crystal; space group; functional; electronic density of states at the Fermi level N(EF) [per eV per atom]
TaWMo2; Imm2; r2SCAN meta-GGA; 0.39
Ti5Rh4In; P4/mmm; r2SCAN meta-GGA; 0.79
La2Sc; P-62m, hexagonal; r2SCAN meta-GGA; 1.47
WPt6In; P4/mmm; r2SCAN meta-GGA; 0.49
As2La4STe; Imma, orthorhombic; r²SCAN+rVV10; 0.38
MnFeRh4Ga2; P4/mmm; r2SCAN meta-GGA; 0.12
AgAu4; Immm, orthorhombic; r2SCAN meta-GGA; 0.25
B4Fe5Hf2; Fmmm, orthorhombic; r2SCAN meta-GGA; 0.48
AcAu2In2; I4/mmm, tetragonal; r2SCAN meta-GGA; 0.45
I3IrY3; P2_1/m, monoclinic; r²SCAN+rVV10; 0.40
Rh6SnTa; P4/mmm, tetragonal; r2SCAN meta-GGA; 0.52
Ba3Sr7; Amm2, orthorhombic; r2SCAN meta-GGA; 0.52
S2Te2Y3; C2/m, monoclinic; r²SCAN+rVV10; 0.26
MnTa5W4; P4/mmm, tetragonal; r2SCAN meta-GGA; 0.57
Sc2Rh2In; Immm; r2SCAN meta-GGA; 0.64
Ga2V5Zn2; C2/m, monoclinic; r2SCAN meta-GGA; 0.62
AlAu2In3; P-4m2, tetragonal; r2SCAN meta-GGA; 0.32
Mg5Sc2Y; I4/mmm, tetragonal; r2SCAN meta-GGA; 0.54
Zr3Zn2O; P4132; r2SCAN meta-GGA; 0.69
Am4FeOS6; P6_3mc, hexagonal; r2SCAN meta-GGA; 0.90
AsGaNi6; P4/mmm, tetragonal; r2SCAN meta-GGA; 0.56
Ge4InLa4Ni2; C2/m, monoclinic; r2SCAN meta-GGA; 0.42
Ce3Ge2Ni; Pnma, orthorhombic; r2SCAN meta-GGA; 0.83
Nb2PtRh; I4/mmm, tetragonal; r2SCAN meta-GGA; 0.72